DFT (r2SCAN) run on wurtzite AlN, Ni(Al), q = -2, 1 unpaired spin finished: displacement of Ni from the lattice site = 0.29 Å